DFT results

triclinic Ga3AlO6 (P-1, no. 2)
functional: r2SCAN
ν of the strongest IR band: 583 cm^-1
IR intensity of the most intense mode: 1391 km/mol
sum of IR intensities: 6774 km/mol
frequency of the highest polar LO mode: 816 cm^-1

BiCu3O2(SeO3)2Cl francisite
functional: r2SCAN+rVV10 and HSE06
ν of the strongest IR band: 670 cm^-1
IR intensity of the most intense mode: 1729 km/mol
sum of IR intensities: 7703 km/mol
frequency of the highest polar LO mode: 835 cm^-1

monoclinic MgVSi2O6 (C2/c, no. 15)
functional: r2SCAN+U and HSE06
ν of the strongest IR band: 947 cm^-1
IR intensity of the most intense mode: 1083 km/mol
sum of IR intensities: 6929 km/mol
frequency of the highest polar LO mode: 1149 cm^-1

tetragonal KMnP (P4/nmm, no. 129)
functional: r2SCAN+rVV10 and HSE06
ν of the strongest IR band: 275 cm^-1
IR intensity of the most intense mode: 529 km/mol
sum of IR intensities: 672 km/mol
frequency of the highest polar LO mode: 323 cm^-1

MnSeO3 (P21/c)
functional: r2SCAN+U and HSE06
ν of the strongest IR band: 658 cm^-1
IR intensity of the most intense mode: 388 km/mol
sum of IR intensities: 2591 km/mol
frequency of the highest polar LO mode: 890 cm^-1

InSeF (C2/m)
functional: r2SCAN+rVV10 and r2SCAN
ν of the strongest IR band: 369 cm^-1
IR intensity of the most intense mode: 367 km/mol
sum of IR intensities: 816 km/mol
frequency of the highest polar LO mode: 454 cm^-1

MnSc2TeO8 (Cmmm)
functional: r2SCAN+U and HSE06
ν of the strongest IR band: 509 cm^-1
IR intensity of the most intense mode: 3379 km/mol
sum of IR intensities: 14250 km/mol
frequency of the highest polar LO mode: 871 cm^-1

triclinic Ca3SiO4Br2 (P-1, no. 2)
functional: r2SCAN
ν of the strongest IR band: 936 cm^-1
IR intensity of the most intense mode: 763 km/mol
sum of IR intensities: 5155 km/mol
frequency of the highest polar LO mode: 977 cm^-1

rhombohedral MgC2S2O6F6 (magnesium triflate) (R-3, no. 148)
functional: r2SCAN+rVV10 and r2SCAN
ν of the strongest IR band: 1248 cm^-1
IR intensity of the most intense mode: 3147 km/mol
sum of IR intensities: 6776 km/mol
frequency of the highest polar LO mode: 1330 cm^-1

tetragonal MgCdSe2 (I-42d, no. 122)
functional: r2SCAN+rVV10 and r2SCAN
ν of the strongest IR band: 282 cm^-1
IR intensity of the most intense mode: 395 km/mol
sum of IR intensities: 867 km/mol
frequency of the highest polar LO mode: 317 cm^-1

lacroixite (NaAl(PO4)F)
functional: r2SCAN
ν of the strongest IR band: 1050 cm^-1
IR intensity of the most intense mode: 897 km/mol
sum of IR intensities: 4868 km/mol
frequency of the highest polar LO mode: 1173 cm^-1

orthorhombic Na2Si2S5 (Cmcm, no. 63)
functional: r2SCAN
ν of the strongest IR band: 519 cm^-1
IR intensity of the most intense mode: 421 km/mol
sum of IR intensities: 2506 km/mol
frequency of the highest polar LO mode: 619 cm^-1

orthorhombic Cd4OS3 (Pmn2_1, no. 31)
functional: r2SCAN
ν of the strongest IR band: 226 cm^-1
IR intensity of the most intense mode: 712 km/mol
sum of IR intensities: 3083 km/mol
frequency of the highest polar LO mode: 433 cm^-1

zinc-blende GaP (F-43m)
functional: r2SCAN
ν of the strongest IR band: 360 cm^-1
IR intensity of the most intense mode: 629 km/mol
sum of IR intensities: 629 km/mol
frequency of the highest polar LO mode: 397 cm^-1
experiment: zone-centre LO phonon = 402 cm⁻¹ (zincblende, single crystal, 20 K, Raman scattering)

monoclinic Cr2TiO8 (C2/c, no. 15)
functional: r2SCAN+rVV10 and r2SCAN
ν of the strongest IR band: 754 cm^-1
IR intensity of the most intense mode: 3479 km/mol
sum of IR intensities: 11366 km/mol
frequency of the highest polar LO mode: 1104 cm^-1

monoclinic Ca5NbN5 (Cm, no. 8)
functional: r2SCAN
ν of the strongest IR band: 575 cm^-1
IR intensity of the most intense mode: 1708 km/mol
sum of IR intensities: 11602 km/mol
frequency of the highest polar LO mode: 821 cm^-1

tetragonal CuNiRhF6 (P4_2nm, no. 102)
functional: PBEsol+U
ν of the strongest IR band: 473 cm^-1
IR intensity of the most intense mode: 787 km/mol
sum of IR intensities: 2055 km/mol
frequency of the highest polar LO mode: 549 cm^-1

orthorhombic FeSeO4 (iron(II) selenate) (Cmcm, no. 63)
functional: r2SCAN+U and HSE06
ν of the strongest IR band: 772 cm^-1
IR intensity of the most intense mode: 669 km/mol
sum of IR intensities: 2859 km/mol
frequency of the highest polar LO mode: 943 cm^-1

monoclinic K2CdP2O7 (C2/c, no. 15)
functional: r2SCAN
ν of the strongest IR band: 1087 cm^-1
IR intensity of the most intense mode: 1482 km/mol
sum of IR intensities: 6769 km/mol
frequency of the highest polar LO mode: 1228 cm^-1

Ca3MgTe4 (P4/mmm)
functional: r2SCAN+rVV10 and r2SCAN
ν of the strongest IR band: 178 cm^-1
IR intensity of the most intense mode: 1013 km/mol
sum of IR intensities: 2675 km/mol
frequency of the highest polar LO mode: 242 cm^-1

monoclinic LaP7 (P2_1/c, no. 14)
functional: r2SCAN
ν of the strongest IR band: 137 cm^-1
IR intensity of the most intense mode: 123 km/mol
sum of IR intensities: 1033 km/mol
frequency of the highest polar LO mode: 486 cm^-1

orthorhombic Sr2PdH4 (Pnma, no. 62)
functional: r2SCAN
ν of the strongest IR band: 418 cm^-1
IR intensity of the most intense mode: 891 km/mol
sum of IR intensities: 6547 km/mol
frequency of the highest polar LO mode: 1479 cm^-1

Zn2Mo3O8 (P63mc)
functional: r2SCAN+U
ν of the strongest IR band: 439 cm^-1
IR intensity of the most intense mode: 2343 km/mol
sum of IR intensities: 9397 km/mol
frequency of the highest polar LO mode: 846 cm^-1

Co3S4 (Fd-3m)
functional: r2SCAN and HSE06
ν of the strongest IR band: 377 cm^-1
IR intensity of the most intense mode: 195 km/mol
sum of IR intensities: 501 km/mol
frequency of the highest polar LO mode: 381 cm^-1

hexagonal lithium zinc antimonide
functional: r2SCAN
ν of the strongest IR band: 172 cm^-1
IR intensity of the most intense mode: 487 km/mol
sum of IR intensities: 1292 km/mol
frequency of the highest polar LO mode: 266 cm^-1

monoclinic K2S2O7 (potassium pyrosulfate) (C2/c, no. 15)
functional: r2SCAN
ν of the strongest IR band: 1243 cm^-1
IR intensity of the most intense mode: 1264 km/mol
sum of IR intensities: 4823 km/mol
frequency of the highest polar LO mode: 1343 cm^-1

orthorhombic SrI2 (strontium iodide) (Pnma, no. 62)
functional: r2SCAN+rVV10 and r2SCAN
ν of the strongest IR band: 111 cm^-1
IR intensity of the most intense mode: 82.8 km/mol
sum of IR intensities: 260 km/mol
frequency of the highest polar LO mode: 153 cm^-1

tetragonal Na2Mn2O3 (P4_32_12, no. 96)
functional: r2SCAN+U and HSE06
ν of the strongest IR band: 316 cm^-1
IR intensity of the most intense mode: 586 km/mol
sum of IR intensities: 3134 km/mol
frequency of the highest polar LO mode: 640 cm^-1

benitoite-type BaTiGe3O9
functional: r2SCAN
ν of the strongest IR band: 724 cm^-1
IR intensity of the most intense mode: 3242 km/mol
sum of IR intensities: 12987 km/mol
frequency of the highest polar LO mode: 910 cm^-1

SrRu2O6 (P63/mcm)
functional: r2SCAN and HSE06
ν of the strongest IR band: 477 cm^-1
IR intensity of the most intense mode: 9180 km/mol
sum of IR intensities: 12472 km/mol
frequency of the highest polar LO mode: 711 cm^-1

BaCu2S2 (I4/mmm)
functional: r2SCAN
ν of the strongest IR band: 146 cm^-1
IR intensity of the most intense mode: 970 km/mol
sum of IR intensities: 1485 km/mol
frequency of the highest polar LO mode: 232 cm^-1

CaGe4O9 (C2)
functional: r2SCAN
ν of the strongest IR band: 749 cm^-1
IR intensity of the most intense mode: 1590 km/mol
sum of IR intensities: 9401 km/mol
frequency of the highest polar LO mode: 937 cm^-1